Compound & Space group & System & Functional & Remark & Result \\
\hline
wurtzite GaN & P6$_3$mc & substitutional Si on the Ga site adjacent to substitutional Li on the Ga site (Si$_{Ga}$–Li$_{Ga}$), charge-state-specific ground-state geometry & hybrid DFT (HSE06) & its two charges lie on unlike sites or axes; not checked against measurements & CTL (+1/0) referenced to the valence band edge, cell volume changed hydrostatically by -1.5% 0.238 eV; CTL (+1/0) referenced to the valence band edge, cell volume changed hydrostatically by +1.5% 0.276 eV; CTL (+1/0) referenced to the valence band edge, -2% in-plane biaxial strain on (001) 0.155 eV; CTL (+1/0) referenced to the valence band edge, +2% in-plane biaxial strain on (001) 0.241 eV; defect level E(+1/0) − E$_v$ in the most stable orientation, uniaxially stressed along [100] to -1% strain 0.227 eV; defect level E(+1/0) − E$_v$ in the most stable orientation, uniaxially stressed along [100] to +1% strain 0.271 eV \\
theta-Al$_2$O$_3$ & - & substitutional N on the O site adjacent to substitutional N on the O site (N$_{O}$–N$_{O}$), charge-state-specific ground-state geometry & hybrid DFT (HSE06) & the pair may not be bound; its two charges lie on unlike sites or axes; not checked against measurements & CTL (0/-2) referenced to the valence band edge, cell volume changed hydrostatically by -1.5% 4.001 eV; CTL (0/-2) referenced to the valence band edge, cell volume changed hydrostatically by +1.5% 3.921 eV; CTL (0/-2) referenced to the valence band edge, -2% in-plane biaxial strain on (001) 3.879 eV; CTL (0/-2) referenced to the valence band edge, +2% in-plane biaxial strain on (001) 4.021 eV; (0/-2) charge transition level above the VBM at -1% strain under uniaxial stress along [100] 3.926 eV; (0/-2) charge transition level above the VBM at +1% strain under uniaxial stress along [100] 3.992 eV \\
monoclinic HfO2 & P21/c & Sn on Hf's site next to Sn on Hf's site, in its lowest form at each charge & hybrid DFT (HSE06) & the supercell may bias an open shell's anisotropy; not checked against measurements & CTL (+1/0) referenced to the valence band edge, cell volume changed hydrostatically by -1.5% 0.207 eV; CTL (+1/0) referenced to the valence band edge, cell volume changed hydrostatically by +1.5% 0.245 eV; CTL (+1/0) referenced to the valence band edge, -2% in-plane biaxial strain on (001) 0.216 eV; CTL (+1/0) referenced to the valence band edge, +2% in-plane biaxial strain on (001) 0.278 eV; (+1/0) charge transition level above the VBM at -1% strain under uniaxial stress along [100] 0.224 eV; (+1/0) charge transition level above the VBM at +1% strain under uniaxial stress along [100] 0.222 eV \\